First-principles data

Compound, Case, Theory, Remark, Initial-state ΔBE(O 1s) vs. the O mean in the defect-free film [eV], Initial-state O 1s core-level binding energy shift relative to the same atom in the defect-free structure [eV]
amorphous InGaZnO4 (cooled at 3 K/ps), "O atom (bonded to 2 In, 1 Ga and 1 Zn; 3.47 Å from the defect) at interstitial H (charge +1; as a hydroxyl; nearest metals Zn at 2.5 Å, Zn at 2.6 Å, In at 2.7 Å, Zn at 2.9 Å and Zn at 3.0 Å)", r2SCAN, "not checked against measurements; a learned potential made the glass; without the cell's charged background, about 0.2 eV higher per unit of positive charge; with the core hole its sign may differ", 0.15, -0.04